{"compound": "bare GaN(10-10)", "system": "surface Ga atom (bonded to 3 N, and to N of the adsorbate; level with the adsorbate-free surface's top heavy atom) beside reacted SiH3(NiPr2) (split into C6H16NSi (on Ga and N) and H (on Ga)), coverage 1.01 per nm²", "method": "HSE06 ΔSCF on r2SCAN+rVV10 geometries", "remark": "its lab check passed, but had no case like this; other products may be lower", "core-level Ga 2p3/2 binding-energy shift (relative to the substrate's own line) [eV]": 0.49}
{"compound": "β-Ga2O3 (010) surface without adsorbates", "system": "surface Ga atom (bonded to 4 O, and to C of the adsorbate; 0.3 Å above the adsorbate-free surface's top heavy atom) beside reacted hexafluorobutadiene (split into F (on Ga) and C4F5 (on Ga and O)), θ = 0.73 nm⁻²", "method": "PBEsol ΔSCF on r2SCAN+rVV10 geometries", "remark": "its lab check passed, but had no case like this; the surface is metastable, as it has a lower form; other products may be lower", "core-level Ga 2p3/2 binding-energy shift (relative to the substrate's own line) [eV]": 0.39}